{"formula": "gas-phase SnFBr fragmenting into SnBr and atomic fluorine", "xc": "r2SCAN-D4//ωB97X-D3(BJ)", "remark": "not checked against measurements", "energy required to break the bond at T = 0 K [eV]": 5.07}
{"formula": "cleavage of the SeCl–NH₂ bond in gas-phase SeCl(NH₂)", "xc": "CCSD(T)//ωB97X-D3(BJ)", "remark": "not checked against measurements", "energy required to break the bond at T = 0 K [eV]": 2.59}
{"formula": "gas-phase dissociation Co(EtCp)H → Co(EtCp) + H", "xc": "r2SCAN-D4//ωB97X-D3(BJ)", "remark": "not checked against measurements", "energy required to break the bond at T = 0 K [eV]": 3.07}
{"formula": "gas-phase dissociation BaMe2 → BaMe + CH3", "xc": "B2GP-PLYP-D3(BJ)//ωB97X-D3(BJ)", "remark": "not checked against measurements", "energy required to break the bond at T = 0 K [eV]": 1.91}